Computed values

When randomly placed Ag atoms on Al sites in Al3Sc (Pm-3m) (5.8 per 100 lattice sites, or 8% of the Al sites) is calculated with PBEsol, the root mean square deviation (RMSD) of atomic positions from the lattice sites is 0.04 Å and the maximum principal strain relative to the perfect crystal at equal volume, in any cell, ±2 percentage points is 0.1 %. We ran LAK on r2SCAN geometries on an O atom (bonded to 2 Ga and 1 Zn; 3.77 Å from the defect) at an O vacancy (charge 0; the missing O was bonded to 1 Ga and 2 Zn; nearest metals Ga at 1.5 Å, Zn at 1.8 Å, Zn at 2.1 Å, Ga at 2.8 Å and Ga at 3.3 Å) in amorphous gallium-zinc oxide (1:1 Ga:Zn) (remark: such values missed their lab check; a learned potential made the glass) and found that its ¹⁷O quadrupolar coupling constant C_Q is 4.38 MHz. When near-interface regular Si–O bond, a-La₂O₃ on a-SiO₂ (2.7 Å into the amorphous SiO2 from interface 1, total charge 0, reaction: Si-O + NH3 → Si-NH2 + H-O) is calculated with r2SCAN (remark: one path at one site in one model; only H's modes are counted; not checked against measurements), the zero-point vibrational energy (ZPVE) correction to the forward barrier height, with H is -0.153 eV, the zero-point energy correction to the forward activation energy, with deuterium is -0.108 eV, the ΔZPE of the reverse barrier with hydrogen is -0.116 eV, the ZPE correction to the reverse activation energy (D) is -0.082 eV, the ZPE correction to ΔE_rxn with ordinary hydrogen (protium) is -0.037 eV and the change in reaction energy due to zero-point energy, deuterated is -0.026 eV. When the pre-reactive complex for the protonolysis reaction TiI₄ + PH₃ → Ti(PH₂)I₃ + HI in the gas phase (singlet) is calculated with PBE0-D3(BJ)//ωB97X-D3(BJ) (remark: not checked against measurements), the relative enthalpy at 298 K (vs. separated reactants) is -41.5 kJ/mol. When a Ga atom (neighbours O at 1.81, 1.82 and 1.85 Å; H at 1.64 Å; nearest metal Zn at 2.90 Å; 1.64 Å from the defect) at an O vacancy holding two H (charge 0; as two H on metals; the missing O was bonded to 1 Ga and 3 Zn; nearest metals Ga at 1.6 Å, Zn at 2.1 Å, Zn at 2.2 Å, Zn at 3.0 Å and Zn at 3.5 Å) in amorphous gallium-zinc oxide (1:5 Ga:Zn) is calculated with LAK on r2SCAN geometries (remark: such values missed their lab check; a learned potential made the glass; includes a lasting rearrangement of the glass), the NQCC C_Q for Ga-71 is -9.0 MHz and the EFG tensor asymmetry is 0.76. We ran DD-r2SCAN on the Mg_Si–P_Si pair in 4H-SiC (in its lowest form at each charge) (remark: not checked against measurements) and found that its relaxation volume of the defect with charge +1, electron chemical potential at the VBM is 4.7 Å³, its relaxation volume for q = +1, EF at the CBM is 5.2 Å³, its linear strain dependence of the formation energy under in-plane biaxial tension on (001), defect charge +1, Fermi level pinned at the valence band edge is -170 meV/%, its strain derivative of the defect formation energy for uniaxial stress along [100] (tensile strain positive), charge state +1, EF at the VBM, minimum over defect orientations is -95 meV/% and its strain coefficient of the formation energy (tension positive) for uniaxial loading along [100] with free lateral relaxation, most positive over orientations, charge +1, Fermi level at EV is -45 meV/%. When N₂H₄* → NH₂NH* + H* on Mo(321) precovered with 12.6 NH/nm² (1.11 nm² cell) is calculated with RPBE//rev-vdW-DF2, the forward activation barrier from the adsorbed reactant is 0.64 eV, the reverse reaction barrier with respect to separately adsorbed products is 1.79 eV and the ΔEa,app (covered − clean), with gas-phase reference states is 0.71 eV. When gaseous RuMeCl2 (name: dichloro(methyl)ruthenium) is calculated with G0W0@ωB97X-D3(BJ)//ωB97X-D3(BJ) (remark: not checked against measurements), the ionisation energy of occupied level 13, counted from the highest, degenerate levels grouped is 13.6 eV, the ionisation energy of occupied level 14, counted from the highest, degenerate levels grouped is 13.8 eV, the ionisation energy of occupied level 15, counted from the highest, degenerate levels grouped is 14.6 eV, the ionisation energy of occupied level 16, counted from the highest, degenerate levels grouped is 15.1 eV, the ionisation energy of occupied level 17, counted from the highest, degenerate levels grouped is 15.1 eV and the ionisation energy of occupied level 18, counted from the highest, degenerate levels grouped is 15.3 eV. When the band of the symmetric Mo-O stretch of O bonded to Mo (one mode per cell) at the reacting site before the step O-H* + O-MoO2Cl* → (O)2MoO2* + HCl (earlier: MoO2Cl2 binds at O-H and loses Cl as HCl) on Si(100)-(2×1):H,OH (one of each per dimer, OH at the same end of every dimer in a row) (1.2 nm² cell) is calculated with r2SCAN+rVV10, the average bond length for the stretching mode is 1.690 Å and the Cartesian force constant of the bonded pair projected onto the bond axis is 47.7 eV/Å². When ZnO:Y (P6₃mc) with [Y] = 5.9×10²⁰ cm⁻³ (1.39% of Zn sites) (periodic array of neutral dopants, at the undoped r2SCAN lattice, no spin-orbit coupling) is calculated with TASK on r2SCAN geometries (remark: the same calculation in HSE06 missed its lab check), the Fermi level with the valence band maximum set to zero is 2.852 eV, the absorption-edge blueshift is 0.879 eV, the electron optical mass is 0.399 m_e and the bare plasma frequency ωp is 1.42 eV. When the Hᵢ defect in fluorite CaF₂ (net spin 1 μB at charge 0 and 0 μB at charge -1) is calculated with HISS (remark: one charge is never the lowest (negative U); such values missed their lab check), the Franck–Condon energy EFC in final charge state 0, from the ground-state geometry of initial charge state -1 is 2.21 eV, the Huang–Rhys factor S for relaxation in charge state 0 from the geometry of charge state -1 is 49, the effective phonon energy at charge 0, 0/-1 configuration coordinate is 42 meV, the Franck–Condon energy EFC in final charge state -1, from the ground-state geometry of initial charge state 0 is 2.18 eV, the Huang–Rhys factor S for relaxation in charge state -1 from the geometry of charge state 0 is 48 and the effective phonon energy at charge -1, 0/-1 configuration coordinate is 42 meV. When complex formation in water (C₆H₅NO₂ + [WO₄]²⁻ → [WO₃(C₆H₄NO₂)(OH)]²⁻) (ligand, in any protonation state: picolinate) is calculated with ωB97M-V/SMD//B3LYP-D4 with 12 explicit outer waters (remark: not checked against measurements, and ωB97M-V/SMD's mean absolute error on binding constants is 2.5 log units), the log10(Keq) at T = 25 °C is 4.3 and the standard Gibbs energy of reaction (ΔrG°) at 25 °C is -24.4 kJ/mol.